DFT results

(11-22) GB in Ru with O inserted in interstice 2
functional: PET-MAD (a learned potential, grain ang: 16, relaxed ang: 11)
energy of segregation per defect: -0.21 eV
excess volume Vex: 0.431 Å

a Σ3(112) grain boundary in Cu with S for its roomy atom
functional: r2SCAN (VASP, on a learned potential's structure, cutoff ev: 450, grain ang: 15, mesh ang: 32, relaxed ang: 10)
energy of segregation per defect: -0.31 eV